Calculations on a neutral Cu vacancy defect in quadruple perovskite CaCu3Mn4O12 [Im-3] (supercell size: 40 atoms) with r²SCAN (remark: doubtful: the cells may be in different spin or electronic states, so their differences needn't come from the stated change) yield a total spin moment ms of the cell of 21 μ_B and a maximum spin magnetic moment on a single atom of 2.530 μ_B.
With r²SCAN, we obtain for a neutral S vacancy defect (next to 2 Ti and 1 Zr) in a sheet of Zr2TiS6 (supercell size: 27 atoms) a total spin moment ms of the cell of 2 μ_B and a maximum spin magnetic moment on a single atom of 0.601 μ_B.
With TASK, we obtain for Ge at the B position in rhombohedral SrB2PtO6 [R-3] (Ge doping level: 7.14%) a total spin moment ms of the cell of 0.999 μ_B and a maximum spin magnetic moment on a single atom of 0.204 μ_B.
With HSE, we obtain for a neutral S vacancy defect (site 2 of 2) in hexagonal RbKSc2S4 [P-6m2] (supercell size: 32 atoms) a total spin moment ms of the cell of 0.000 μ_B and a maximum spin magnetic moment on a single atom of 0.000 μ_B.